DFT results

PBE+D3(BJ) run on As2Te3 (C2/m) finished: unit-cell edge length a = 14.11 Å, unit-cell parameter b = 4.024 Å, lattice constant c = 9.721 Å; vs measured: a = 14.4 Å (300 K, on the paper's own axes)
r2SCAN+rVV10 run on MoO3-II (P21/m), phosphorus replacing oxygen (site 2 of 3), on 1 of 24 sublattice sites finished: unit-cell edge length a = 3.737 Å, unit-cell parameter b = 3.691 Å, lattice constant c = 7.889 Å, average distance from the dopant site to its 2 nearest neighbors = 1.624 Å, atomic volume change ΔΩ/Ω0 = 7.732 %
PBEsol run on Mg3Zn2HgO6 (C2), F substituting for O (site 2 of 3), 1 in 18 finished: unit-cell edge length a = 10.30 Å, unit-cell parameter b = 4.724 Å, lattice constant c = 6.584 Å, average distance from the dopant site to its 3 nearest neighbors = 2.082 Å, atomic volume change ΔΩ/Ω0 = 1.290 %
PBEsol run on Cd4Zn2S3Se3 (P3m1) finished: unit-cell edge length a = 4.091 Å, lattice constant c = 20.31 Å
r2SCAN+D3(BJ) run on NbWS3Se (P1), bromine replacing selenium (next to 2 Nb and 1 W), on 1 of 4 sublattice sites finished: unit-cell edge length a = 3.281 Å, unit-cell parameter b = 5.698 Å, lattice constant c = 12.80 Å, average distance from the dopant site to its 3 nearest neighbors = 2.622 Å, atomic volume change ΔΩ/Ω0 = -0.163 %
r2SCAN run on HfZr3Nb2N6 (hafnium zirconium niobium nitride) (P-6m2), tin replacing zirconium (site 1 of 2), Sn doping level: 16.7% finished: unit-cell edge length a = 3.105 Å, lattice constant c = 17.13 Å, average distance from the dopant site to its 6 nearest neighbors = 2.797 Å, atomic volume change ΔΩ/Ω0 = 3.849 %
PBEsol run on CaHfAs2 (calcium hafnium arsenide) (R-3m), -0.5% in-plane biaxial strain, (0001)-oriented (pseudocubic {111}) finished: unit-cell edge length a = 3.868 Å, lattice constant c = 20.25 Å
PBEsol run on Sn3Ge3N8 (R-3m), Al substituting for Ge (4-fold site), 1 in 6 finished: unit-cell edge length a = 6.118 Å, lattice constant c = 15.01 Å, average distance from the dopant site to its 4 nearest neighbors = 1.944 Å, atomic volume change ΔΩ/Ω0 = 0.216 %